Relaxed structures from a DFT study of C on S's site next to F on S's site in MoS2 (P63/mmc); 2H polytype, at the measured lattice

They can include metastable forms, forms that only their symmetry keeps from distorting, and reference structures, such as a clean host or a free molecule. Many lattices were held, and may come from another functional. Learned potentials proposed many of the starting structures, and made any amorphous part.

A supercell with the defect (1 C, 1 F, 24 Mo and 46 S atoms, net moment 1 μB), relaxed in r2SCAN:
72
Lattice="0 10.9777 0 9.507 -5.4889 0 -3.169 0 -12.324" pbc="T T T"
S 6.289 -1.807 -10.793
S -1.587 0.913 -10.793
S 1.587 0.858 -10.793
S 4.746 0.858 -10.793
S -0.003 3.659 -10.794
S 3.167 3.656 -10.792
S 6.336 3.659 -10.793
S -1.587 6.402 -10.793
S 1.628 6.43 -10.791
S 4.705 6.431 -10.791
S 0.043 9.172 -10.792
C 3.167 -1.834 -10.198
Mo 6.321 -3.655 -9.254
Mo 3.166 1.81 -9.252
Mo 0.011 7.323 -9.254
Mo 1.652 -0.96 -9.237
Mo 4.681 -0.96 -9.237
Mo -0.001 1.824 -9.241
Mo 6.332 1.824 -9.241
Mo -1.592 4.569 -9.238
Mo 1.582 4.573 -9.236
Mo 4.749 4.573 -9.236
Mo 3.166 7.395 -9.233
Mo -1.584 10.058 -9.238
F 3.167 -1.834 -7.761
S 6.303 -1.836 -7.695
S -1.596 0.919 -7.696
S 1.597 0.886 -7.698
S 4.736 0.886 -7.698
S 3.167 3.646 -7.695
S -0.005 3.655 -7.692
S 6.337 3.655 -7.692
S -1.578 6.408 -7.696
S 1.594 6.426 -7.694
S 4.739 6.426 -7.694
S 0.03 9.142 -7.695
S 6.338 -3.656 -4.634
S 1.59 -0.912 -4.63
S 4.75 -0.911 -4.633
S 7.925 -0.91 -4.635
S 0.002 1.834 -4.631
S 3.17 1.833 -4.631
S 6.338 1.834 -4.632
S 1.586 4.581 -4.631
S 4.754 4.58 -4.632
S 7.924 4.579 -4.632
S 0.003 7.324 -4.631
S 3.17 7.327 -4.629
Mo 7.923 -4.568 -3.079
Mo 3.173 -1.824 -3.072
Mo 6.339 -1.824 -3.084
Mo 1.586 0.919 -3.077
Mo 4.756 0.918 -3.077
Mo 7.924 0.919 -3.079
Mo 0 3.665 -3.078
Mo 3.171 3.665 -3.079
Mo 6.34 3.664 -3.079
Mo 1.588 6.41 -3.075
Mo 4.756 6.411 -3.076
Mo 0.003 9.154 -3.078
S 6.34 -3.648 -1.524
S 1.585 -0.91 -1.522
S 4.762 -0.912 -1.521
S 7.919 -0.912 -1.525
S -0.001 1.835 -1.524
S 3.171 1.835 -1.525
S 6.34 1.834 -1.525
S 1.585 4.578 -1.524
S 4.755 4.579 -1.525
S 7.923 4.579 -1.526
S 0 7.324 -1.524
S 3.172 7.323 -1.52

A supercell with the defect (1 C, 1 F, 24 Mo and 46 S atoms, net moment 1 μB), relaxed in HSE06:
72
Lattice="0 10.9777 0 9.507 -5.4889 0 -3.169 0 -12.324" pbc="T T T"
S 6.286 -1.806 -10.775
S -1.589 0.911 -10.779
S 1.586 0.854 -10.776
S 4.746 0.854 -10.775
S -0.004 3.658 -10.78
S 3.166 3.654 -10.778
S 6.335 3.658 -10.779
S -1.587 6.401 -10.779
S 1.629 6.43 -10.774
S 4.702 6.43 -10.774
S 0.045 9.172 -10.775
C 3.166 -1.835 -10.181
Mo 6.321 -3.656 -9.254
Mo 3.165 1.81 -9.253
Mo 0.009 7.322 -9.255
Mo 1.65 -0.96 -9.228
Mo 4.681 -0.96 -9.228
Mo -0.002 1.823 -9.243
Mo 6.332 1.823 -9.243
Mo -1.592 4.569 -9.24
Mo 1.582 4.572 -9.238
Mo 4.748 4.572 -9.238
Mo 3.165 7.393 -9.224
Mo -1.585 10.058 -9.24
F 3.167 -1.836 -7.767
S 6.31 -1.839 -7.711
S -1.596 0.918 -7.713
S 1.594 0.892 -7.713
S 4.737 0.892 -7.713
S 3.166 3.645 -7.713
S -0.005 3.654 -7.71
S 6.336 3.654 -7.71
S -1.579 6.407 -7.713
S 1.587 6.419 -7.71
S 4.743 6.419 -7.71
S 0.021 9.139 -7.711
S 6.339 -3.654 -4.618
S 1.59 -0.91 -4.614
S 4.751 -0.909 -4.617
S 7.926 -0.908 -4.618
S 0.003 1.836 -4.615
S 3.171 1.834 -4.615
S 6.339 1.835 -4.616
S 1.587 4.582 -4.615
S 4.755 4.581 -4.616
S 7.925 4.58 -4.616
S 0.004 7.325 -4.615
S 3.171 7.328 -4.613
Mo 7.924 -4.567 -3.079
Mo 3.173 -1.823 -3.074
Mo 6.34 -1.823 -3.084
Mo 1.587 0.921 -3.077
Mo 4.756 0.919 -3.077
Mo 7.925 0.92 -3.079
Mo 0.001 3.666 -3.078
Mo 3.171 3.665 -3.079
Mo 6.341 3.665 -3.079
Mo 1.588 6.411 -3.076
Mo 4.757 6.411 -3.077
Mo 0.003 9.155 -3.078
S 6.34 -3.647 -1.541
S 1.586 -0.909 -1.539
S 4.762 -0.911 -1.539
S 7.92 -0.91 -1.542
S 0 1.837 -1.541
S 3.172 1.836 -1.541
S 6.341 1.835 -1.541
S 1.586 4.579 -1.541
S 4.756 4.58 -1.542
S 7.924 4.581 -1.542
S 0.001 7.325 -1.541
S 3.173 7.325 -1.537

A supercell with the defect (1 C, 1 F, 24 Mo and 46 S atoms, net moment 1 μB), relaxed in PBEsol:
72
Lattice="0 10.9777 0 9.507 -5.4889 0 -3.169 0 -12.324" pbc="T T T"
S 6.29 -1.808 -10.79
S -1.589 0.907 -10.794
S 1.583 0.853 -10.791
S 4.747 0.853 -10.79
S -0.003 3.655 -10.793
S 3.165 3.652 -10.791
S 6.333 3.655 -10.793
S -1.589 6.396 -10.793
S 1.628 6.423 -10.787
S 4.701 6.423 -10.787
S 0.039 9.171 -10.789
C 3.165 -1.839 -10.189
Mo 6.32 -3.661 -9.259
Mo 3.164 1.807 -9.257
Mo 0.008 7.318 -9.26
Mo 1.649 -0.964 -9.238
Mo 4.68 -0.964 -9.239
Mo -0.004 1.82 -9.245
Mo 6.332 1.82 -9.245
Mo -1.591 4.565 -9.242
Mo 1.58 4.567 -9.238
Mo 4.747 4.567 -9.238
Mo 3.164 7.39 -9.232
Mo -1.588 10.053 -9.241
F 3.166 -1.839 -7.752
S 6.306 -1.841 -7.704
S -1.6 0.916 -7.703
S 1.593 0.885 -7.707
S 4.736 0.885 -7.706
S -0.006 3.649 -7.698
S 3.165 3.639 -7.702
S 6.335 3.649 -7.697
S -1.577 6.405 -7.703
S 1.589 6.418 -7.701
S 4.74 6.417 -7.702
S 0.024 9.137 -7.703
S 6.339 -3.651 -4.629
S 1.59 -0.906 -4.622
S 4.753 -0.905 -4.626
S 7.927 -0.905 -4.63
S 0.004 1.839 -4.626
S 3.171 1.837 -4.625
S 6.34 1.839 -4.627
S 1.588 4.586 -4.626
S 4.756 4.585 -4.626
S 7.926 4.583 -4.627
S 0.007 7.329 -4.626
S 3.172 7.33 -4.621
Mo 7.925 -4.563 -3.078
Mo 3.174 -1.819 -3.07
Mo 6.342 -1.819 -3.082
Mo 1.588 0.925 -3.073
Mo 4.758 0.923 -3.075
Mo 7.927 0.924 -3.078
Mo 0.003 3.67 -3.077
Mo 3.173 3.669 -3.077
Mo 6.342 3.669 -3.077
Mo 1.589 6.414 -3.072
Mo 4.758 6.415 -3.074
Mo 0.004 9.159 -3.075
S 6.342 -3.644 -1.527
S 1.587 -0.905 -1.522
S 4.763 -0.906 -1.524
S 7.922 -0.906 -1.529
S 0 1.841 -1.526
S 3.173 1.841 -1.525
S 6.342 1.838 -1.526
S 1.587 4.582 -1.525
S 4.756 4.583 -1.526
S 7.924 4.585 -1.527
S 0.001 7.329 -1.525
S 3.174 7.328 -1.52

A supercell with the defect (1 C, 1 F, 24 Mo and 46 S atoms, net moment 1 μB), relaxed in RPBE:
72
Lattice="0 10.9777 0 9.507 -5.4889 0 -3.169 0 -12.324" pbc="T T T"
S 6.288 -1.811 -10.806
S -1.589 0.908 -10.809
S 1.586 0.853 -10.806
S 4.745 0.853 -10.805
S -0.003 3.655 -10.81
S 3.165 3.651 -10.807
S 6.334 3.655 -10.81
S -1.588 6.397 -10.809
S 1.628 6.426 -10.803
S 4.703 6.426 -10.803
S 0.043 9.168 -10.805
C 3.166 -1.839 -10.192
Mo 6.321 -3.661 -9.256
Mo 3.164 1.807 -9.254
Mo 0.008 7.318 -9.256
Mo 1.644 -0.961 -9.234
Mo 4.685 -0.961 -9.235
Mo -0.003 1.82 -9.245
Mo 6.332 1.821 -9.245
Mo -1.591 4.564 -9.242
Mo 1.58 4.568 -9.239
Mo 4.749 4.568 -9.239
Mo 3.164 7.383 -9.229
Mo -1.587 10.053 -9.241
F 3.166 -1.839 -7.708
S 6.308 -1.841 -7.684
S -1.597 0.914 -7.686
S 1.592 0.887 -7.687
S 4.738 0.887 -7.686
S 3.165 3.642 -7.685
S -0.006 3.65 -7.682
S 6.336 3.65 -7.682
S -1.579 6.403 -7.686
S 1.589 6.416 -7.682
S 4.741 6.416 -7.682
S 0.022 9.137 -7.684
S 6.338 -3.65 -4.646
S 1.591 -0.907 -4.644
S 4.752 -0.906 -4.646
S 7.926 -0.905 -4.647
S 0.003 1.839 -4.644
S 3.172 1.837 -4.643
S 6.34 1.838 -4.644
S 1.587 4.585 -4.644
S 4.756 4.585 -4.644
S 7.925 4.584 -4.645
S 0.005 7.328 -4.644
S 3.172 7.331 -4.643
Mo 7.924 -4.562 -3.078
Mo 3.174 -1.819 -3.073
Mo 6.34 -1.819 -3.083
Mo 1.587 0.924 -3.077
Mo 4.757 0.922 -3.077
Mo 7.926 0.924 -3.079
Mo 0.001 3.67 -3.078
Mo 3.172 3.669 -3.079
Mo 6.341 3.669 -3.079
Mo 1.589 6.415 -3.076
Mo 4.757 6.416 -3.076
Mo 0.004 9.159 -3.079
S 6.341 -3.642 -1.51
S 1.587 -0.905 -1.51
S 4.763 -0.908 -1.508
S 7.92 -0.907 -1.511
S 0 1.84 -1.511
S 3.172 1.84 -1.512
S 6.341 1.838 -1.512
S 1.587 4.583 -1.512
S 4.756 4.583 -1.513
S 7.925 4.584 -1.513
S 0.002 7.329 -1.512
S 3.173 7.329 -1.508
